Simulation summary

1. GeSi3O8 [P321]: DFT-PBEsol energy difference ΔE with respect to the P3 ordered configuration 0.045 meV per atom